{"compound": "gas-phase dissociative ionization e⁻ + GeMe3(SiH3) → GeMe2(SiH3) + CH3⁺ + 2 e⁻", "method": "ωB97M-V//ωB97X-D3(BJ)", "remark": "not checked against measurements", "Eth (thermochemical, 0 K) [eV]": 13.02}
{"compound": "Σ19 (32-50)[0001] symmetric tilt grain boundary in hcp Hf", "method": "DFT-r2SCAN", "remark": "may depend on the cell's size", "r_void,max (void center to nearest nucleus) [angstrom]": 2.27}
{"compound": "trigonal Te", "space_group": "P3₁21", "system": "selenium on a lattice site, atoms exchanged with reservoirs of the pure elements", "method": "rev-vdW-DF2 with HSE06 band edges", "remark": "an unsure finite-size correction; not checked against measurements", "formation energy ΔEf with the Fermi level at the center of the bandgap [eV]": 0.04, "energetically most favorable charge state, Fermi level halfway between VBM and CBM [e]": 0.00}
{"compound": "normal-density SiO₂ continuous random network generated by bond switching", "system": "one H2 molecule, lowest-energy site in one cell, centered 2.83 Å from the nearest atom of the pristine glass, shortest contact H–O 2.53 Å", "method": "PBE0-D3(BJ) on r2SCAN+rVV10 geometries", "remark": "not checked against measurements; the glass is a bond-switching model", "solution energy E_sol (gas-phase reference, negative = bound) [eV]": -0.14}
{"compound": "S_Al substitutional defect at the Σ7 (321)[1̄11] symmetric tilt GB in RuAl (CsCl type)", "system": "one Al atom replaced by solute per 1.00 nm² of GB, 2.2 Å from the boundary plane", "method": "DFT-r2SCAN", "remark": "not checked against measurements", "segregation energy from substitutional solution in the RuAl bulk (negative when the solute is bound) [eV]": -0.58}
{"compound": "β-Si₃N₄(0001) surface with 6.0 NH₂/nm² and 6.0 NH/nm²", "system": "reaction N-Hf(NH2)(NMe2)2* + NH3 → N-Hf(NH2)2(NMe2)* + HNMe2 (co-reactant's ligand exchange; following N-H* + Hf(NMe2)4 → N-Hf(NMe2)3* + HNMe2 and then N-Hf(NMe2)3* + NH3 → N-Hf(NH2)(NMe2)2* + HNMe2; the grafted Hf is bonded to one NH and one NH2 of the surface), surface supercell of 1.50 nm²", "method": "transition-state theory on rev-vdW-DF2//r2SCAN+rVV10", "remark": "r2SCAN+rVV10 missed its lab check on barriers; the products lie above the transition state", "log k (base 10, s⁻¹) referenced to the adsorbed state, T = 300 °C": 7.7, "log k (base 10, s⁻¹) referenced to the adsorbed state, T = 400 °C": 8.5}
{"compound": "bare (1̄11) surface of the monoclinic polymorph of HfO₂", "system": "ordered monolayer of the phosphonic acid C8H19O3P (R-PO(OH)2 → RPO3H* + H*, R = octyl, H* on a surface anion)", "method": "BEEF-vdW on rev-vdW-DF2 geometries", "remark": "this kind of calculation missed its lab check; at one density or more, a proton has passed between the heads, so the equation gives their average form; at one density or more, protons moved, so the layer isn't quite the equation's product", "molecular surface concentration (2.29 or 4.58, whichever has the lower energy per molecule) [molecules/nm²]": 2.29}
{"compound": "5-atom Al cluster on Ru(0001), with a full layer of H in fcc hollows", "method": "r2SCAN+rVV10", "remark": "this method missed its lab check; reactions weren't searched for, so a lower one may exist", "ΔE (surface-bond-breaking vs lowest-energy intact configuration) [eV]": -0.51}